DFT results

crystal	case	method	remark	result
Ti at the Σ7 (321)[-111] symmetric tilt grain boundary in bcc Mo	substituting for Mo, 1.08 solute atoms per nm²	r²SCAN + Landauer transport	this method missed its lab check on pure metals' clean boundaries; the solute hardly binds there; the solute's site lies off the boundary plane; may not be converged	excess specific resistance relative to the clean boundary 0.050 fΩ m²; areal resistance 0.816 fΩ m²; mean probability of electron backscattering at the interface 49.3 %; ballistic Landauer conductance per unit area 0.6041 ×10¹⁵ S/m²
Cu at the interface of a Σ7 (0001) twist bicrystal of hcp Ru	sitting substitutionally on Ru positions, solute excess counted as 0.75 solute atoms per nm²	PBEsol + Landauer transport	the same calculation in r2SCAN missed its lab check on pure metals' clean boundaries; may not be converged	excess specific resistance relative to the clean boundary 0.007 fΩ m²; areal resistance 0.632 fΩ m²; mean probability of electron backscattering at the interface 51.4 %; ballistic Landauer conductance per unit area 0.8139 ×10¹⁵ S/m²
substitutional Cu on Ni sites at the Σ3 (112)[1-10] STGB in CsCl-structured NiAl	solute concentration per unit boundary area: 2.49 nm⁻²	PBEsol + Landauer transport	the same calculation in r2SCAN missed its lab check on pure metals' clean boundaries; may not be converged	excess specific resistance relative to the clean boundary 0.010 fΩ m²; areal resistance 0.291 fΩ m²; mean probability of electron backscattering at the interface 23.4 %; ballistic Landauer conductance per unit area 0.8043 ×10¹⁵ S/m²
Al substituting for Sc at the asymmetric 35.4° grain boundary (1 -4 1)/(-11 -4 5) (Σ27) in L12 Al3Sc	0.94 antisite defects per nm², lowest-energy structure found	LAK + Landauer transport	the same calculation in r2SCAN missed its lab check on pure metals' clean boundaries; includes any change in the boundary's own structure	excess specific resistance relative to the clean boundary -0.129 fΩ m²
titanium impurity at a Σ13 (320)/[001] symmetric tilt grain boundary in face-centered cubic copper	sitting substitutionally on Cu positions, solute excess counted as 1.45 solute atoms per nm²	PBEsol + Landauer transport	the same calculation in r2SCAN missed its lab check on pure metals' clean boundaries; may not be converged	excess specific resistance relative to the clean boundary 0.232 fΩ m²; areal resistance 0.348 fΩ m²; mean probability of electron backscattering at the interface 28.9 %; ballistic Landauer conductance per unit area 0.8305 ×10¹⁵ S/m²
Co at the Σ5 (210)[001] symmetric tilt grain boundary in fcc Ir	substituting for Ir, 6.05 solute atoms per nm²	LDA + Landauer transport	the same calculation in r2SCAN missed its lab check on pure metals' clean boundaries; the functionals differ widely on the added resistance; what a magnetic solute adds depends strongly on the functional; may not be converged	excess specific resistance relative to the clean boundary 0.149 fΩ m²; areal resistance 0.593 fΩ m²; mean probability of electron backscattering at the interface 55.1 %; ballistic Landauer conductance per unit area 0.9300 ×10¹⁵ S/m²
P substituting for Si at the (011) twin boundary in C54 TiSi2	coverage of 0.88 solute atoms per nm², with c the longest axis and a the shortest	LAK + Landauer transport	the same calculation in r2SCAN missed its lab check on pure metals' clean boundaries; the solute hardly binds there; the solute's site lies off the boundary plane; may not be converged	excess specific resistance relative to the clean boundary 0.023 fΩ m²; areal resistance 0.837 fΩ m²; mean probability of electron backscattering at the interface 34.0 %; ballistic Landauer conductance per unit area 0.4062 ×10¹⁵ S/m²
interstitial N at the Σ3 (112)[1-10] symmetric tilt grain boundary in CsCl-type RuAl	2.29 solute atoms per nm²	r²SCAN + Landauer transport	this method missed its lab check on pure metals' clean boundaries	excess specific resistance relative to the clean boundary 0.288 fΩ m²; areal resistance 0.943 fΩ m²; mean probability of electron backscattering at the interface 56.3 %; ballistic Landauer conductance per unit area 0.5973 ×10¹⁵ S/m²
Cl substituting for Co at the Σ3 (112)[1-10] symmetric tilt grain boundary in fluorite CoSi2	0.96 solute atoms per nm²	PBEsol + Landauer transport	the same calculation in r2SCAN missed its lab check on pure metals' clean boundaries; may not be converged	excess specific resistance relative to the clean boundary 0.34 fΩ m²; areal resistance 1.94 fΩ m²; mean probability of electron backscattering at the interface 61.4 %; ballistic Landauer conductance per unit area 0.3157 ×10¹⁵ S/m²
Al at the Σ3(112)[1-10] symmetric tilt GB in fcc Rh	sitting substitutionally on Rh positions, solute excess counted as 1.41 solute atoms per nm²	PBEsol + Landauer transport	the same calculation in r2SCAN missed its lab check on pure metals' clean boundaries; may not be converged	excess specific resistance relative to the clean boundary 0.061 fΩ m²; areal resistance 0.446 fΩ m²; mean probability of electron backscattering at the interface 50.6 %; ballistic Landauer conductance per unit area 1.134 ×10¹⁵ S/m²
Co at the Σ3 (111)[1-10] symmetric tilt grain boundary in bcc W	interstitial, 1.44 solute atoms per nm²	PBEsol + Landauer transport	the same calculation in r2SCAN missed its lab check on pure metals' clean boundaries; may not be converged	excess specific resistance relative to the clean boundary -0.3 fΩ m²; areal resistance 1.11 fΩ m²; mean probability of electron backscattering at the interface 50.7 %; ballistic Landauer conductance per unit area 0.4578 ×10¹⁵ S/m²
O impurity in the coherent twin boundary (Σ3 [1-10](111) symmetric tilt) of FCC Al	interstitial solute, 7.24×10¹⁴ atoms/cm²	PBEsol + Landauer transport	the same calculation in r2SCAN missed its lab check on pure metals' clean boundaries; the solute hardly binds there; the solute's site lies off the boundary plane; may not be converged	excess specific resistance relative to the clean boundary 0.63 fΩ m²; areal resistance 0.762 fΩ m²; mean probability of electron backscattering at the interface 52.8 %; ballistic Landauer conductance per unit area 0.6936 ×10¹⁵ S/m²
Ti substituting for Al at the (101)[010] symmetric tilt grain boundary in θ-CuAl2	solute concentration per unit boundary area: 1.08 nm⁻²	LAK + Landauer transport	the same calculation in r2SCAN missed its lab check on pure metals' clean boundaries; a lower structure of the clean boundary exists; may not be converged	excess specific resistance relative to the clean boundary 0.147 fΩ m²; areal resistance 0.823 fΩ m²; mean probability of electron backscattering at the interface 44.1 %; ballistic Landauer conductance per unit area 0.5354 ×10¹⁵ S/m²